We ran rev-vdW-DF2 on one Zr atom replacing one Si atom 2.5 Å under the Si-terminated (112) face of WSi$_{2}$ in its tetragonal form (remark: metastable, as a structure with a displaced host atom lies lower) and found that its vertical position of Zr above the clean surface's outermost atoms is -2.43 angstrom, its off-site displacement of Zr is 0.19 angstrom, its Zr–Si nearest-neighbour distance is 2.65 angstrom, its Zr–W nearest-neighbour distance is 2.71 angstrom, its Bader effective charge of Zr is 1.24 e and its largest host-lattice atomic displacement u$_{max}$ is 0.61 angstrom.
When one Zr atom replacing one Si atom 4.2 Å under the Si-terminated (10$\bar{1}$2) face of TaSi$_{2}$ is calculated with rev-vdW-DF2, the vertical position of Zr above the clean surface's outermost atoms is -3.99 angstrom, the off-site displacement of Zr is 0.21 angstrom, the Zr–Si nearest-neighbour distance is 2.71 angstrom, the Zr–Ta nearest-neighbour distance is 2.79 angstrom, the Bader effective charge of Zr is 1.07 e and the largest host-lattice atomic displacement u$_{max}$ is 0.37 angstrom.